r2SCAN+rVV10 predicts that a free-standing Hf₀.₅Zr₀.₅O₂ slab (parent phase: polar orthorhombic Pca21, orientation: (011), cation layers: 8) (polar axis c, Hf and Zr in alternate planes, with 1 × (O²⁻ added on the positive face and O²⁻ taken off on the negative face) per 37 Å² cell) (remark: not checked against measurements; it may have no barrier to the lower form; only metastable) has an average cation Bader charge in cation layer 7 (counted from the positive polar surface) of 2.65 e and an average cation Bader charge in cation layer 8 (counted from the positive polar surface) of 2.59 e.
LAK ΔSCF on r2SCAN geometries predicts that an O atom (of a hydroxyl; neighbours Zn at 2.08 Å (which has 5 O), In at 2.29 Å (4 O); H at 0.967 Å; 0.97 Å from the defect) at interstitial H (charge -1; as a hydroxyl; nearest metals Zn at 2.5 Å, In at 2.7 Å, Ga at 2.7 Å, Ga at 2.9 Å and Ga at 3.0 Å) in amorphous In-Ga-Zn oxide (In:Ga:Zn = 2:1:2) (remark: a learned potential made the glass; it may ionize in a larger cell; metals trap two of the electrons, and in HSE06 such forms are almost never as stable as charge +1; includes a lasting rearrangement of the glass; without the cell's charged background, about 0.2 eV higher per unit of positive charge) has an E_B(O 1s) − ⟨E_B(O 1s, defect-free film)⟩ of 0.83 eV.